Calculated properties

Within HSE06 on r2SCAN geometries, a Zn atom (bonded to 3 O and 1 H; to 5 O without the defect; 1.67 Å from the defect) at an O vacancy holding one H (charge -1; as H on metal; the missing O was bonded to 1 In, 2 Ga and 1 Zn; nearest metals Ga at 1.7 Å, Zn at 2.1 Å, In at 2.3 Å, Ga at 2.6 Å and Ga at 3.4 Å) in a-InGaZnO (In:Ga:Zn = 1:4:1) (remark: such values missed their lab check; a learned potential made the glass; metals trap two of the electrons, and in HSE06 such forms are almost never as stable as charge +1; includes a lasting rearrangement of the glass) is found to have a ⁶⁷Zn quadrupole coupling constant (C_Q) of 26.0 MHz. NH3 on Ir(211) precovered with C5HF6O2 (hfac) at 1.6 per nm² (1.82 nm² cell, hfac: hexafluoroacetylacetonate) was studied in rev-vdW-DF2, where its minimum adsorbate–surface N–Ir distance equals 2.14 Å and its length of the longest N-H bond within the adsorbed species equals 1.03 Å. An O atom (bonded to 1 Ga and 3 Zn; 3.64 Å from the defect) at an O vacancy (charge 0; the missing O was bonded to 1 Ga and 3 Zn; nearest metals Zn at 1.4 Å, Zn at 1.8 Å, Zn at 1.8 Å, Ga at 3.2 Å and Zn at 3.2 Å) in Ga-Zn-O in the amorphous phase (Ga:Zn at. ratio 1:2) was studied in LAK on r2SCAN geometries (remark: such values missed their lab check; a learned potential made the glass; includes a lasting rearrangement of the glass; the sign means little, as η is near 1), where its ¹⁷O C_Q equals -2.46 MHz. Within r2SCAN+rVV10, the reaction Sn(dmae)* + 3 F* → Sn vacancy + SnF3(dmae)(g) (dmae = 2-dimethylaminoethoxide) at a top Sn atom (originally bonded to 5 O and 1 F) on fluorinated rutile SnO2(110), with 9.3 F per nm² (1.29 nm² cell) (remark: not checked against measurements; a ligand is more a radical than an anion; a state may be metastable; its electronic state is in doubt; sensitive to the slab's thickness) is found to have an energy change on desorption of the etch product of 5.77 eV. Within HSE06, W_Si in zinc-blende SiC (3C polytype, charge +1, spin 1/2, about D2d symmetry, nucleus: W with 4 C at 1.99 Å, part of the defect and with the most spin) (remark: transition-metal guests' couplings missed their lab check; much of the isotropic part may be the PAW potential's error; the PAW potential made test molecules' isotropic parts too large; the orbital term is left out, and may be large; the isotropic part lacks core polarization; in a test radical the isotropic part was over 25% off the all-electron value) is found to have an isotropic hyperfine parameter a for ¹⁸³W of -90.8 MHz. Fe on B's site in Al7BN8 [Cm] (an ordered alloy) was studied in HSE06, where its Fe–N nearest-neighbour bond length for charge +1 equals 1.90 Å, its off-center displacement of Fe (charge state +1) equals 0.10 Å, its Fe–N nearest-neighbour bond length for charge 0 equals 1.96 Å, its off-center displacement of Fe (charge state 0) equals 0.08 Å, its Fe–N nearest-neighbour bond length for charge -1 equals 2.06 Å and its off-center displacement of Fe (charge state -1) equals 0.10 Å. Within r2SCAN ΔSCF on r2SCAN+rVV10 geometries, a C atom (in C2H6Al; bonded to 3 H and Al) of reacted AlMe3 (split into C2H6Al (on Ga and O) and CH3 (on Ga)) on bare (010) β-Ga2O3 (surface coverage 0.73 nm⁻²) (remark: not checked against measurements; the surface is metastable, as it has a lower form; other products may be lower) is found to have a C 1s binding energy shift relative to C bonded to 3 H and Al in gas-phase trimethylaluminum of 0.01 eV, an initial-state term of the carbon 1s core-level shift (CLS), taking carbon bonded to 3 H and Al in an isolated Al(CH₃)₃ molecule as zero of 0.95 eV and a ΔBE_final(C 1s) vs. gas-phase AlMe3, C with 3 H and Al neighbours of -0.94 eV. An O atom (bonded to 1 In, 1 Ga and 1 Zn; 2.92 Å from the defect) at interstitial H (charge +1; as a hydroxyl; nearest metals In at 2.6 Å, In at 2.7 Å, In at 2.7 Å, Ga at 2.8 Å and In at 3.0 Å) in a-InGaZnO (In:Ga:Zn = 3:2:1) was studied in HSE06 on r2SCAN geometries (remark: such values missed their lab check; a learned potential made the glass), where its ¹⁷O C_Q equals -3.55 MHz. Within ωB97X-D3(BJ), the gas-phase abstraction Ru(C2H5)Cp(CO)2 + O → Ru(C2H4)Cp(CO)2 + OH is found to have a reaction entropy ΔSr (298 K, 1 bar) of 35.3 J/(mol K) and a zero-point vibrational energy contribution to the heat of reaction of -16.9 kJ mol⁻¹. The band of the Si-H stretch of SiH bonded to three Si (2 modes per cell) beside the reacting site before the step Ga(CH3)3(g) → Ga(CH3)2* + CH3* (at two bonded surface atoms (bare Si and bare Si)) on Si(110) surface with all other sites capped by H (lateral cell size 1.3 nm²) was studied in rev-vdW-DF2, where its mean harmonic wavenumber weighted by IR intensity equals 2080 1/cm. P on Si's site next to P on Si's site in beta-Si3N4 [P63/m] (net spin 1 μB at charge +1 and 0 μB at charge 0, in a metastable form at charge 0) was studied in DD-r2SCAN (remark: one charge is never the lowest (negative U)), where its charge-state transition level (1+/0) referenced to the VBM equals 3.66 eV and its charge-state transition level (1+/0) under the CBM equals 3.30 eV. An O atom (bonded to 1 In and 2 Ga; 2.21 Å from the defect) at an O vacancy (charge +2; the missing O was bonded to 1 In and 2 Ga; nearest metals Ga at 1.9 Å, Ga at 2.3 Å, In at 2.5 Å, In at 3.0 Å and Ga at 3.2 Å) in a-InGaZnO (In:Ga:Zn = 2:3:1) was studied in LAK on r2SCAN geometries (remark: such values missed their lab check; a learned potential made the glass), where its ¹⁷O C_Q equals 5.26 MHz. an N vacancy near the SiO2/GaN interface, polar faces of GaN (0.7 Å into the GaN from interface 2 (N-face (000-1) GaN against SiO2), site bonded to 3 Ga + 1 Si) was studied in r²SCAN (remark: one site in one model; a metastable level in HSE06; the same calculation in HSE06 missed its lab check), where its thermodynamic charge-state transition energy (0/-1) from the valence band top of GaN equals 2.32 eV. Within r²SCAN, nitrogen on the oxygen site near the interface of a-Al2O3 on a-InGa3Zn2O8 (d = 0.7 Å from interface 1 into a-Al2O3, local coordination 3 × Al) (remark: one site in one model; the glass itself may hold the carrier; the same calculation in HSE06 missed its lab check) is found to have a (0/-1) charge transition level above the a-InGa3Zn2O8 VBM of 1.32 eV. Within r2SCAN+rVV10, the band of the Si-O stretch of OH bonded to Si (mixed with the bend of OH bonded to Si; motion of the slab's own bonds; the lower in wavenumber of 2 such; 3 modes per cell) at the reacting site before the step O-H* + Hf(MeCp)2Me(OMe) → O-Hf(MeCp)2Me* + MeOH on α-cristobalite SiO2(101) surface with 4.9 single silanol groups per nm² (lateral cell size 1.6 nm²) (remark: such values missed their lab check in r2SCAN+rVV10) is found to have a mean harmonic wavenumber weighted by IR intensity of 907 1/cm. Within PBEsol on HSE06 geometries, a Si dangling bond (backed by three Si, a model of the Pb1 centre) with added F (charge 0; at the interface; nearest its centre are F at 0.8 Å, Si at 0.8 Å and Si at 2.7 Å) in a stack of SiO2-covered Si(001) (remark: atoms' shifts narrowly missed their lab check; one small model of the interface) is found to have an initial-state Si 2p XPS shift produced by the defect at a single atomic site 0.8 Å from its center of 0.82 eV, an initial-state Si 2p XPS shift produced by the defect at a single atomic site 2.7 Å from its center of -0.05 eV, a mean defect-induced chemical shift of the silicon 2p binding energy (initial state, 2 atoms at 2.8 Å from the defect centre) of -0.03 eV, an initial-state O 1s core-level shift (CLS) in binding energy due to the defect for a single atom at 3.3 Å from its centre (lower in value of 2 inequivalent sites there) of -0.08 eV, a defect-induced initial-state O 1s binding-energy shift for one atom 3.3 Å from the defect center (higher-valued of 2 site types at that distance) of -0.02 eV and a mean defect-induced chemical shift of the oxygen 1s binding energy (initial state, 2 atoms at 3.5 Å from the defect centre) of -0.01 eV. Within CCSD(T)//ωB97X-D3(BJ), the electron-impact fragmentation of PtCl2(CO)2 gas into the anion PtCl2(CO)⁻ and the cation CO⁺ (remark: not checked against measurements) is found to have a thermodynamic threshold (T = 0 K) of 12.59 eV. Within r2SCAN ΔSCF, a Ga atom (neighbours O at 1.82, 1.83 and 1.86 Å; H at 1.63 Å; nearest metal Zn at 2.96 Å; 1.63 Å from the defect) at an O vacancy holding two H (charge 0; as two H on metals; the missing O was bonded to 1 In, 1 Ga and 1 Zn; nearest metals Ga at 1.7 Å, Zn at 2.1 Å, In at 2.2 Å, Zn at 3.4 Å and Ga at 3.5 Å) in a-InGaZnO (In:Ga:Zn = 2:1:2) (remark: not checked against measurements; a learned potential made the glass) is found to have a Ga 2p chemical shift in binding energy, referenced to the average of all Ga sites in the defect-free film of 0.42 eV. Hafnium diffusing by the vacancy mechanism in IrO2 [P42/mnm, No. 136] (substitutional on the Ir site, paired with V_Ir) was studied in PBEsol on r2SCAN geometries (remark: not checked against measurements; a structure wasn't relaxed in its final electronic state; activation energies built on it missed their lab check), where its migration energy along [001] equals 4.79 eV, its Em (3D), upper bound equals 4.79 eV and its energy of the highest solute–vacancy exchange transition state above the lowest-energy solute–vacancy pair equals 2.82 eV. Within r2SCAN+rVV10//rev-vdW-DF2, the dissociation of SiI2* into SiI* and I* on the Si-terminated TaSi2(10-12) surface precovered with 15.7 Si atoms/nm² (simulation cell of 1.53 nm² in the surface plane) (remark: the same calculation in rev-vdW-DF2 missed its lab check on clean surfaces' barriers; the barrier may be too high, as the path starts above the reactants' lowest state; counts from the reactant's rearranged layer; the top may be too high, as its layer is in a higher form than the reactant's; the layer is metastable; the clean surface's value is doubtful) is found to have a difference in gas-referenced transition-state energy between the covered and clean surfaces (covered − clean) of 0.18 eV. Within r2SCAN+rVV10, a polar o-phase (Pca21) Hf0.5Zr0.5O2 (111) layer between two grounded Pt (111) contacts (6 cation planes thick, ordered alloy, fcc Pt strained to fit the film, abrupt single-domain model, polarization counted from cubic fluorite, with 1/2 O added and 1/2 H added for each outermost cation at its top interface, polarized toward the top interface) (remark: not checked against measurements; an electrode reconstructed) is found to have a Pz(film center)/Pz(bulk) of 113 %. Within ωB97X-D3(BJ), gaseous Zr(NMe2)3(O2CH)⁺ (doublet, cation of: tris(dimethylamido)(formato)zirconium) is found to have a charge on the Zr atom from Hirshfeld population analysis (HPA) of 0.73 e, a lowest Hirshfeld group charge among the N(CH3)2 ligands of 0.03 e, a highest sum of Hirshfeld atomic charges within one dimethylamido ligand of 0.36 e, a Hirshfeld charge on the formato ligand of -0.15 e, a Hirshfeld spin population on the Zr atom of -0.01 and a lowest Hirshfeld spin population of any NMe2 ligand of 0.04. Within r2SCAN+rVV10//rev-vdW-DF2, the reaction SiH2I2* → SiH2I* + I* on Co/Si-terminated CoSi(100) precovered with 8.5 Cl per nm² (1.17 nm² cell) (remark: the same calculation in rev-vdW-DF2 missed its lab check on clean surfaces' barriers; the saddle has no imaginary mode on a rigid slab; the surface itself rearranges; the layer rearranges into a higher form than its reference, and a lower one may exist; the barrier may be too low, as DFT didn't follow the whole path; the slab's lower magnetic state isn't used; it binds differently on the clean surface) is found to have a difference in gas-referenced transition-state energy between the covered and clean surfaces (covered − clean) of 4.59 eV. Within r2SCAN+rVV10//rev-vdW-DF2, ZrF3 adsorbed on Si-terminated ZrSi2(021) (axes c < a < b) (remark: the same calculation in rev-vdW-DF2 missed its lab check on binding energies) is found to have a free energy of adsorption with harmonic vibrational contributions at 200 °C and 10 Pa of -1.87 eV, a free energy of adsorption with harmonic vibrational contributions at 300 °C and 10 Pa of -1.59 eV and a free energy of adsorption with harmonic vibrational contributions at 400 °C and 10 Pa of -1.31 eV. dissociation of adsorbed SiBrI2 into SiI2* and Br* on Si-terminated Mo5Si3(110) was studied in RPBE//rev-vdW-DF2 (remark: not checked against measurements), where its surface reaction energy ΔE, each adsorbate in its own cell equals -1.18 eV. Within HSE06 (relaxed in HSE06), Cl on O's site in amorphous In-Ga-Zn oxide (In:Ga:Zn = 3:1:1) (remark: a learned potential made the glass; not checked against measurements) is found to have a SD over sites of the energy of incorporation from ½Cl2 into an existing oxygen vacancy (charge 0 before, +1 after, Fermi level at the conduction band edge) of 0.55 eV and a SD over sites of the energy of incorporation from ½Cl2 into an existing oxygen vacancy (charge +2 before, +1 after, Fermi level at the conduction band edge) of 0.64 eV. Within ωB97M-V/SMD//B3LYP-D4, Hf–O bond cleavage in Hf(OH)3-OHf(OH)3 (a cluster model of HfO2) by H3PO4 in aqueous solution (2 extra explicit H2O, [etchant] = 1 M, incoming ligand coordinates to the metal first) (remark: this method missed its lab check; the change with temperature is unreliable; the metal has fewer neighbors than in many solids, so may react far more easily than its film; the metal may hold too few waters; ωB97M-V's barriers on metals are below measured ones; forms with a further bridge, which can be much lower, were left out) is found to have a ΔG‡ at 80 °C (maximum rise in G from the reactants or any prior minimum) of 52.2 kJ mol⁻¹, a per-bond log10 TST rate (rate in s⁻¹) for 1 M etchant at T = 80 °C of 5.1, a ΔG‡ at 160 °C (maximum rise in G from the reactants or any prior minimum) of 52.6 kJ mol⁻¹ and a per-bond log10 TST rate (rate in s⁻¹) for 1 M etchant at T = 160 °C of 6.6. Within PBEsol on r2SCAN geometries, substitutional Mg on the Zr site in amorphous Cu50Zr50 (mean value over the sites sampled) (remark: the same calculation in r2SCAN missed its lab check; a learned potential made the glass; only 1 site gave a value; sites were chosen for an easy hop of the host's atom) is found to have a ΔEa vs Zr self-diffusion, vacancy hop (barrier difference − binding) of 0.18 eV. Within rev-vdW-DF2, an ordered monolayer of the thiol C4H10S (R-SH → RS* + H*, R = butyl, H* on a surface anion) on bare (10-10)-oriented AlN surface (2-molecule cell, 4.32 molecules/nm²) is found to have a n(gauche) for the tail bonds of 0 per cell, a mean number of adsorbate–substrate bonds of 1.5 per molecule and a mean S_ads–Al_surf bond length of 2.39 Å. Within r2SCAN+rVV10, ferroelectric t-PbZr0.5Ti0.5O3(001) (P4mm) between (001)-oriented copper plates with no voltage across them (16 cation planes thick, ending in (Zr,Ti)O2 below and PbO above, ordered alloy, fcc Cu strained to fit the film, single domain, polarized away from the top interface, planes counted from the interface that the polarization points away from) (remark: not checked against measurements; an interface reacted) is found to have an out-of-plane polar shift between the cation and anion sublattices at cation layer 13 of 0.45 Å, an out-of-plane polar shift between the cation and anion sublattices at cation layer 14 of 0.34 Å, an out-of-plane polar shift between the cation and anion sublattices at cation layer 15 of 0.42 Å and an out-of-plane polar shift between the cation and anion sublattices at cation layer 16 of 0.37 Å. Within r2SCAN+rVV10, the ligand transfer F* + SiCl(CH3)3 → Cl* + SiF(CH3)3, which hands Cl to a top Al atom (originally bonded to 2 O and 2 F) on fluorinated alpha-Al2O3(0001), 10.2 F/nm² (lateral cell area of 1.37 nm²) (remark: the starting site has a lower form) is found to have a zero-point correction to the activation barrier from the adsorbed state of 0.00 eV, a zero-point energy correction to the transition-state energy, relative to the separated reactants of 0.03 eV, a ZPE correction to E_ads before reaction of 0.03 eV and a zero-point contribution to the reaction energy with reactants and products both at infinite separation of -0.01 eV. the H2O/2OH defect from one additional water molecule in reduced-density a-InGaZnO4 (5.53 g/cm³) (at a site beside a void where it rests at charge 0 as two hydroxyls, with O bonded to Zn at 1.96 Å, Zn at 2.00 Å, Zn at 2.02 Å, and O bonded to Zn at 2.00 Å, In at 2.11 Å, Fermi level at the conduction band minimum, against water vapour) was studied in r²SCAN (remark: a learned potential made the glass; not checked against measurements, and a related check on crystals missed; without dispersion; one site in one model; includes a lasting rearrangement of the glass), where its defect formation energy, q = 0 equals -1.90 eV.